Simulation summary

Hf₂N (I4₁/amd) | HSE12s (remark: doubtful: it includes the strain energy of another functional's geometry) | energy relative to the P-3m1 structure: 44.89 meV/atom
BaSi2 (P6/mmm) | PET-OMAD-S (machine-learned potential) | energy relative to the P-3m1 structure: 20.59 meV/atom